Na₈Au₃ in #166 was studied in r2SCAN+rVV10, where its magnetic moment equals 0.0 μB/atom. ScZrAs2 in R-3m was studied in DFT (r2SCAN), where its magnetic moment equals 0.0 μB/atom. Within hybrid DFT (HSE06), Na₄CdP₂ in #166 is found to have a magnetic moment of 0.0 μB/atom. Within r2SCAN+rVV10, Zn₂Ge₂AsP₃ in #5 is found to have a magnetic moment of 0.0 μB/atom. AgZn₃GaS₅ in #1 was studied in DFT (r2SCAN), where its magnetic moment equals 0.0 μB/atom. CaBi4O9 in Cmc21 was studied in hybrid DFT (HSE06), where its magnetic moment equals 0.0 μB/atom. Within r2SCAN+rVV10, In₄Se₃S in #8 is found to have a magnetic moment of 0.0 μB/atom. Tl2ThTe3 in C2/m was studied in r2SCAN+rVV10, where its magnetic moment equals 0.0 μB/atom.